Simulation summary

- amorphous Ta₂O₅ surface at a coverage of 4.7 OH per nm², Ta atom (in C8H20N2OTa; bonded to 2 N and O, and to O of the surface) of the adsorbed product of the step O-Ta(NtBu)(NEt2)2* + H2O → O-Ta(NtBu)(NEt2)(OH)* + HNEt2 (earlier: Ta(NtBu)(NEt2)3 binds at O-H and loses NEt2 as HNEt2), coverage 0.79 per nm²: HSE06 ΔSCF on r2SCAN+rVV10 geometries (remark: its lab check passed, but had no case like this; one small patch, and a learned potential made the glass; the surface is metastable, as it has a lower form; its calibration, in a metal, may not carry over; the product may have lower forms; less sure for a transition metal in a compound) Ta 4f7/2 BE (vs. E_vac of the adsorbate-free surface, one-point calibration to experiment) 29.46 eV
- pristine W(110), Cl atom (bonded to 3 W of the surface; one of 3 alike) of reacted PCl3 (split into P (on W) and 3 × Cl (on W)), coverage 0.88 per nm²: RPBE ΔSCF on r2SCAN+rVV10 geometries (remark: not checked against measurements; other products may be lower) Cl 2p3/2 binding energy shift relative to Cl bonded to P in gas-phase PCl₃ (work function of the adsorbate-free surface added) -2.01 eV
- shorted FeCAP made of (111)-oriented Pca21 Hf₀.₅Zr₀.₅O₂ and Ru(0001) electrodes, 6 cation planes thick, ordered alloy, hcp Ru strained to fit the film, abrupt single-domain model, polarization counted from cubic fluorite, with Mo in place of all the outermost cations and 1 O added for each outermost cation at its top interface, polarized toward the top interface: PBEsol on r2SCAN+rVV10 geometries (remark: not checked against measurements; rough, as the potential in the film isn't linear; the film became distorted at an interface) normal component of the electric field within the film (negative if directed against the polarisation) 1.9 MV/cm
- Mo-segregated Rh(111)/TiN(001) coincidence interface, one solute atom per 1.00 nm², matched at 16:11 surface cells, rotated by 4.3°, TiN strained by 2.4% and -0.8%: r2SCAN meta-GGA (remark: not checked against measurements; an idealized interface, with no sites tried inside the TiN; the host has moments that may be an artifact) surface segregation energy, substitutional solute in bulk Rh to the TiN fracture surface, negative if bound 5.11 eV